Calculated properties

At the ωB97M-V//ωB97X-D3(BJ) level, the gas-phase dissociative ionization e⁻ + Sc(OEt)3 → Sc(OEt)2 + OEt⁺ (rearranged) + 2 e⁻ (remark: not checked against measurements) shows a thermochemical threshold energy at 0 K of 11.10 eV.
At the LAK on r2SCAN geometries level, a Ga atom (bonded to 4 O; 2.87 Å from the defect) at an O vacancy (charge +2; the missing O was bonded to 2 Ga and 1 Zn; nearest metals Zn at 2.1 Å, Ga at 2.3 Å, Ga at 2.9 Å, Ga at 3.0 Å and Zn at 3.7 Å) in amorphous phase of In-Ga-Zn-O with 1:2:1 cation stoichiometry (remark: such values missed their lab check; a learned potential made the glass; the sign means little, as η is near 1) shows a quadrupole coupling C_Q of ⁷¹Ga of 21.0 MHz.
At the HISS level, an oxygen vacancy (V_O) in the vicinity of the β-Ga2O3(-201)/amorphous SiO2 interface (d = 3.0 Å from interface 1 into a-SiO2, local coordination 2 × Si) (remark: one site in one model; a metastable level in HSE06; not converged with the cell's size; the same calculation in HSE06 missed its lab check) shows a transition level above valence band of β-Ga2O3 (+2/+1) of 4.94 eV.
At the r2SCAN on r2SCAN+rVV10 geometries level, a C atom (in C2H5Ga; bonded to 3 H and C) of reacted GaEt3 (split into C2H5Ga (on Ir) and 2 × C2H5 (on Ir)) on clean Ir(111) surface (adsorbed at an areal density of 0.98/nm²) (remark: other products may be lower; a charge-transfer final state, so the main line may lie higher) shows a Bader charge of C (with the core hole, counting its charge) of -1.09 e and an adsorbate's gain of Bader electrons with the core hole (which overstates the charge transfer) of 0.66.
At the r2SCAN meta-GGA level, planar-constrained hexagonal h-GaN with 4.17% of the cations replaced by Sr and 4.17% by Zr (zero pressure, one Ga44Sr2Zr2N48 SQS) (remark: not checked against measurements) shows a lattice constant a of 3.360 Å and a lattice constant c of 4.776 Å.
According to HSE06 on r2SCAN geometries, an O atom (bonded to 1 In, 2 Ga and 1 Zn; 3.03 Å from the defect) at an O vacancy holding one H (charge -1; as H on metal; the missing O was bonded to 2 Ga and 1 Zn; nearest metals Ga at 1.7 Å, Zn at 1.9 Å, Ga at 2.5 Å, Zn at 3.2 Å and Ga at 3.3 Å) in amorphous phase of In-Ga-Zn-O with 1:3:6 cation stoichiometry (remark: such values missed their lab check; a learned potential made the glass; it may ionize in a larger cell; metals trap two of the electrons, and in HSE06 such forms are almost never as stable as charge +1) has a quadrupole coupling C_Q of ¹⁷O of -4.39 MHz.
At the GGA-PBEsol level, the band of the C-O stretch of CO bonded to Mo (the 2nd highest in wavenumber of 3 such; one mode per cell) at the reacting site after the step Mo(CO)6 → Mo(CO)5* + CO* on clean W(110) surface (1.1 nm² per periodic cell) (remark: such values missed their lab check in r2SCAN+rVV10; the product may have lower forms) shows a harmonic wavenumber of 2024 cm-1.
At the HSE06 ΔSCF on r2SCAN geometries level, an O atom (of a hydroxyl; neighbours In at 2.18 Å (which has 6 O), In at 2.20 Å (5 O), In at 2.33 Å (6 O); H at 0.971 Å; 0.97 Å from the defect) at interstitial H (charge +1; as a hydroxyl; nearest metals In at 2.7 Å, In at 2.7 Å, In at 2.8 Å, Ga at 3.1 Å and In at 3.5 Å) in non-crystalline In-Ga oxide of metal composition In:Ga = 3:1 (remark: a learned potential made the glass; without the cell's charged background, about 0.2 eV higher per unit of positive charge) shows a core-level O 1s binding-energy shift (relative to its element's mean in the defect-free film) of 2.10 eV.
According to HSE06 on r2SCAN geometries, an In atom (bonded to 5 O at 2.01 to 2.46 Å) in amorphous phase of In-Ga-Zn-O with 1:4:1 cation stoichiometry (quenched structure 5, no defects) (remark: such values missed their lab check, which had only other elements; a learned potential made the glass) has a quadrupole coupling C_Q of ¹¹⁵In of 411 MHz.
At the ωB97M-V//r2SCAN+rVV10 with a CCSD(T) cluster correction level, the reaction O-V(NEtMe)3* → O-VH(NEtMe)2* + MeN=CHMe (β-hydride elimination; following O-H* + V(NEtMe)4 → O-V(NEtMe)3* + HNEtMe; the grafted V is bonded to one O of the surface) on OH-terminated α-cristobalite SiO2(101), 4.9 single SiOH/nm² (in-plane supercell area 1.63 nm²) (remark: not checked against measurements) shows an activation barrier of 1.94 eV, a reverse barrier (from the adsorbed products) of 0.44 eV and an overall barrier (largest rise from any state to a later one, desorption included) of 2.31 eV.
According to binary-encounter-Bethe (BEB) theory on G0W0 levels//ωB97X-D3(BJ), gaseous Ga(OH2) (name: aquagallium) (remark: not checked against measurements) has an electron energy at the peak of the ionization cross section of 59 eV.
At the r2SCAN meta-GGA level, F diffusion along the coherent interface of W(001) with TiN(001) (1:1 lattice match, 0° rotation, strains of 5.9% and 5.9% in TiN) (remark: this method missed its lab check; an idealized interface; metastable, as the host can rebuild around the defect) shows an energy of the interstitial F above the most stable state of F there of 0.00 eV.
At the G0W0@ωB97X-D3(BJ)//ωB97X-D3(BJ) level, gaseous i-C3F7CN (name: heptafluoroisobutyronitrile) (remark: not checked against measurements) shows a binding energy of occupied level 11 (counted from the highest, with levels of like energy grouped) of 20.2 eV, a binding energy of occupied level 12 (counted from the highest, with levels of like energy grouped) of 21.1 eV, a binding energy of occupied level 13 (counted from the highest, with levels of like energy grouped) of 21.7 eV, a binding energy of occupied level 14 (counted from the highest, with levels of like energy grouped) of 22.1 eV, a binding energy of occupied level 15 (counted from the highest, with levels of like energy grouped) of 24.0 eV and a binding energy of occupied level 16 (counted from the highest, with levels of like energy grouped) of 25.1 eV.
At the PBEsol on r2SCAN geometries level, nickel diffusion via vacancies in orthorhombic IrSi (iridium monosilicide) in Pnma, no. 62 (Ir sublattice, paired with V_Ir, lattice parameters b < a < c) (remark: not checked against measurements; an upper bound; activation energies built on it missed their lab check) shows a migration barrier (along [010]) of 3.06 eV, a upper bound on the migration barrier (within the (100) plane) of 3.12 eV, a upper bound on the migration barrier (in all three dimensions) of 3.12 eV and a top of the highest hop in which the guest moves (above the lowest guest-vacancy pair) of 2.51 eV.
At the HSE06 (partly with r2SCAN force constants) + T-matrix and Boltzmann transport level, titanium at the aluminum position in AlN (aluminum nitride) (charge state q = 0, spin S = 1/2, defect density 1×10²⁰ cm⁻³) (remark: the same calculation in r2SCAN missed its lab check; leaves out scattering by the defect's spin or reorientation) shows a mean phonon-defect scattering rate (2 THz) of 0.99 ns⁻¹, a mean phonon-defect scattering rate (3 THz) of 9.9 ns⁻¹, a mean phonon-defect scattering rate (4 THz) of 150 ns⁻¹, a mean phonon-defect scattering rate (6 THz) of 110 ns⁻¹ and a mean phonon-defect scattering rate (12 THz) of 58 ns⁻¹.
According to ωB97M-V/SMD//B3LYP-D4, the aqueous cleavage of the Si-O bond of SiF3-OSiF3 (a cluster model of SiO2) by HF with H3O⁺ (3 further explicit waters, etchant at 1 mol/L, its parts already together, associative path) (remark: this method missed its lab check) has a Gibbs energy of the product complex relative to the separated reactants (25 °C) of 23.6 kJ/mol.
According to GGA-PBEsol, the band of the symmetric N-H stretch of hydrogen-bonded NH2 bonded to Si (2 modes per cell) at the reacting site before the step N-H* + SiMe3(NMe2) → N-SiMe3* + HNMe2 on (10-10)-oriented β-Si3N4 with 4.5 NH2 and 4.5 NH surface species per nm² (1.3 nm² per periodic cell) (remark: such values missed their lab check in r2SCAN+rVV10) has a harmonic wavenumber (intensity-weighted mean) of 3268 cm-1.
At the HSE06 ΔSCF on r2SCAN+rVV10 geometries level, an N atom (in NH2; bonded to 2 H, and to Ga of the surface) of the adsorbed product of the step NH3 → NH2* + H* (NH3 dissociates at a bond to H) on bare GaAs(110) (coverage 0.74 per nm²) (remark: not checked against measurements; the product may have lower forms) shows a core-level N 1s binding-energy shift (relative to N bonded to 3 H in gaseous NH3) of -3.70 eV.
According to ωB97M-V/SMD//B3LYP-D4, OH⁻ attack on Si(SiH3)3–Br (molecular model of silicon after a halogen etch) in water with rupture of the Si–Br bond (without additional explicit water molecules, etchant 1 mol L⁻¹, direct path (no adduct)) (remark: this method missed its lab check; with so few waters the separated reactants lie too high, so the etchant seems too reactive) has a Gibbs energy of the reactant complex relative to the separated reactants (25 °C) of 17.0 kJ/mol and a Gibbs energy of the product complex relative to the separated reactants (25 °C) of -137.1 kJ/mol.
At the r2SCAN meta-GGA level, a Ga atom (bonded to 5 O; 3.86 Å from the defect) at an O vacancy holding one H (charge +1; as H on metal; the missing O was bonded to 1 In and 2 Ga; nearest metals Ga at 1.7 Å, In at 2.2 Å, Ga at 2.8 Å, Ga at 3.0 Å and Ga at 3.3 Å) in non-crystalline In-Ga oxide of metal composition In:Ga = 1:5 (remark: such values missed their lab check; a learned potential made the glass; includes a lasting rearrangement of the glass; the sign means little, as η is near 1) shows a quadrupole coupling C_Q of ⁷¹Ga of 10.3 MHz and a field-gradient asymmetry η of 0.92.
At the HSE06 on r2SCAN geometries level, a Ga atom (bonded to 4 O; to 5 O without the defect; 2.51 Å from the defect) at an O vacancy with one H 2.8 Å away (charge -1; as H on metal; the missing O was bonded to 3 Ga; the metals nearest to the vacant site are Ga at 1.5 Å, Ga at 1.6 Å, Ga at 2.5 Å, Zn at 3.3 Å and Zn at 3.7 Å) in amorphous Ga-Zn oxide (Ga:Zn = 1:2) (remark: such values missed their lab check; a learned potential made the glass; metals trap two of the electrons, and in HSE06 such forms are almost never as stable as charge +1) shows a quadrupole coupling C_Q of ⁷¹Ga of -21.8 MHz.
At the r2SCAN meta-GGA level, the nitrogen-nitrogen pair (N_O–N_O) in rutile germanium oxide in P42/mnm, no. 136 (charge -1, C1 symmetry, atom: the defect's N with the longer distance to its nearest Ge, with 3 Ge as neighbours) shows an on-site force constant (stiffest axis, with all other atoms held) of 35.4 eV/Å², an on-site force constant (middle axis, with all other atoms held) of 23.9 eV/Å² and an on-site force constant (softest axis, with all other atoms held) of 8.65 eV/Å².
At the harmonic transition-state theory on optB88-vdW//rev-vdW-DF2 level, the reaction CH3C(O)2CC(O)O* → CH3C(O)O* + CC(O)O* on Rh(100) (remark: the same calculation in rev-vdW-DF2 missed its lab check on barriers) shows a log10 of the forward rate constant in s⁻¹ (200 °C) of 6.5, a log10 of the forward rate constant in s⁻¹ (300 °C) of 7.8, a log10 of the forward rate constant in s⁻¹ (400 °C) of 8.7 and a log10 of the backward rate constant in s⁻¹ (300 °C, per site at unit coverages) of -1.7.
At the r2SCAN+rVV10 level, the band of the rock of CH3 bonded to Si (mixed with the antisymmetric Si-C stretch of CH3 bonded to Si; Si-C stretch of CH3 bonded to Si; the 3rd highest in wavenumber of 3 such; 2 modes per cell) at the reacting site after the step O-H* + SiMe3(NMe2) → O-SiMe3* + HNMe2 on 4H-SiC(0001), with one OH on each top Si atom (1.0 nm² cell) (remark: an idealized termination; the product may have lower forms) shows a share of the named motion in the band of 56 %.